Calculations on Hg_{Ga} in wurtzite gallium mononitride [P63mc] (charge 0, spin 1/2, about Cs symmetry, nucleus: N with 3 Ga at 1.90 to 1.92 Å and 1 Hg at 2.18 Å, 3.59 Å from the atom with the most spin, mean of 2 alike) with HSE yield a ¹⁴N principal hyperfine coupling constant (smallest in magnitude) of -1.48 MHz, a ¹⁴N principal hyperfine coupling constant (middle by magnitude) of -1.65 MHz, a largest-magnitude principal component of the nitrogen-14 hyperfine interaction of 7.47 MHz and a core-polarization contribution to the ¹⁴N isotropic hyperfine coupling constant of -2.89 MHz.